Task: estimate the r²SCAN result for Cu2MgF8 (space group P21/c).
Answer: mean electron effective mass 2.10 m_e

Q: What does r2SCAN+U+rVV10 give for Fr₂MnBr₆ (space group Fm3̄m, No. 225)?
A: The mean electron effective mass is 1.90 m_e.

Q: What does r2SCAN+rVV10 give for TlAcCl (space group R3̄m, No. 166)?
A: The mean electron effective mass is 0.24 m_e.

Q: What does r2SCAN+U give for MgMn₂(PO₄)₂ (space group Amm2, No. 38)?
A: The mean electron effective mass is 0.47 m_e.

Task: estimate the r²SCAN result for Rb₆AmO₆ (space group R3̄, No. 148).
Answer: mean electron effective mass 25.00 m_e

Q: What does r2SCAN+rVV10 give for Tl₅LaCl₈ (space group I4̄, No. 82)?
A: The mean electron effective mass is 1.70 m_e.

Task: estimate the r2SCAN+rVV10 result for FrCdP (space group P4/nmm).
Answer: mean electron effective mass 0.28 m_e

Q: What does r²SCAN give for Tm(SeO₃)Cl (space group Pnma, No. 62)?
A: The mean electron effective mass is 3.80 m_e.